Calculated properties

Task: estimate the r2SCAN result for InAu5 (#155).
Answer: a-axis length 5.047 Å, lattice parameter c 14.76 Å, mass density 16.82 g cm⁻³, nearest-neighbor distance averaged over all atoms 2.905 Å and closest interatomic contact involving gold 2.895 Å

Task: estimate the SevenNet-0 (machine-learned potential) result for Al2CrTi3C2 (#156).
Answer: frequency of the lowest Γ-point optical mode (negative values denote imaginary frequencies) 69.45 cm⁻¹

Task: estimate the r2SCAN result for ZnHg2MgTe4 (#115).
Answer: average volume per atom 33 Å3/atom

Q: What does HSE06 give for IrNiFe2Ge8 (#71)?
A: The calculated E_gap is 0.0 eV.

Task: estimate the PBEsol+DMFT result for ReV4 (#87).
Answer: calculated E_gap 0.0 eV

Q: What does LDA give for Au2SiSe3 (#9)?
A: The average volume per atom is 22 Å3/atom.

Q: What does r2SCAN give for KGaSiS4 (C2)?
A: The m_h* (harmonic average over directions) is 2.515 m₀ and the energy measured from that of the I-4 ordering with an unlike-pair fraction of 100% is 32.51 meV/atom.

In the lab, ZnLi2GeS4 (β, monoclinic, Pc) shows a band gap of 3.49 eV.
Q: What does mBJ give for ZnLi2GeS4 (#121)?
A: The calculated E_gap is 3.4 eV.

Task: estimate the rVV10 result for GaSb5Te9 (#156).
Answer: E_form -0.1 eV atom⁻¹

Q: What does r2SCAN+rVV10 give for NbHfS4 (#164)?
A: The average volume per atom is 21 Å3/atom.

Q: What does r2SCAN give for scheelite-type yttrium orthovanadate (remark: doubtful)?
A: The electron effective mass m* is 3.17 m₀.

Q: What does r2SCAN give for Ca3WO6 (P21/c) (+2.4% uniaxial strain along [100])?
A: The photon energy at which the absorption coefficient reaches 10 μm⁻¹ is 4.027 eV, the spectral reflectance at 589 nm is 13.94 %, the real refractive index (589 nm) is 2.191, the extinction coefficient at 589 nm is 0.000, the real refractive index (193 nm) is 1.601 and the extinction coefficient at 193 nm is 0.540.

Q: What does PBEsol give for InLu3C (#221)?
A: The N(E) within ~0.2 eV of E_F is 0.138 states/eV per atom.

Task: estimate the PET-MAD-S 1.6+D3(BJ) (machine-learned potential) result for Tl2KCsSe4 (#97) (I422 order with 33% unlike pairs).
Answer: average volume per atom 31 Å3/atom

Task: estimate the LDA result for Cr3MnSe8 (R-3m) (-4.5% biaxial strain in the (0001) plane).
Answer: N(E) within ~0.4 eV of E_F 0.723 states/eV per atom, spin polarization P close to the Fermi level 45.76 % and max. atomic spin moment m_s 2.552 μB

Q: What does MS1 give for SrMgZn2In2 (P-3m1)?
A: The E_form is -0.3 eV atom⁻¹.

Q: What does r2SCAN+rVV10 give for Hf13Ba2O22 (#64) (on the lattice of Ba2Ti13O22)?
A: The N(E) within ~0.4 eV of E_F is 0.212 states/eV per atom.

Task: estimate the SevenNet-0 (machine-learned potential) result for Al2RhTi2 (#160).
Answer: elastic tensor component C11 144.6 GPa, elastic tensor component C12 95.88 GPa, elastic tensor component C13 105.3 GPa, elastic tensor component C33 261.6 GPa and elastic tensor component C44 18.15 GPa

Q: What does PBEsol give for AlAg6Co (#123) (remark: not the ground state; doubtful)?
A: The N(E) within ~0.4 eV of E_F is 0.624 states/eV per atom.

Task: estimate the SevenNet-l3i5 (machine-learned potential) result for bismuth diselenide (#72) (remark: doubtful).
Answer: average volume per atom 28 Å3/atom

Q: What does r2SCAN+D3(BJ) give for C10H18Br2N4S2Sn (#2) (at 0.5 GPa) (remark: without LO-TO splitting)?
A: The maximum zone-center phonon frequency (no LO-TO splitting) is 3438 cm⁻¹.

Task: estimate the PBEsol result for Li4Ge2S5O (#8).
Answer: average volume per atom 18 Å3/atom

Task: estimate the mBEEF result for NbIrCo2 (Amm2) (+2% uniaxial strain along [010]).
Answer: N(E) within ~0.2 eV of E_F 0.735 states/eV per atom

Task: estimate the HSE06 result for AuKC2N2 (#166).
Answer: calculated minimum vertical band gap 4.856 eV and m_h* (harmonic average over directions) 2.870 m₀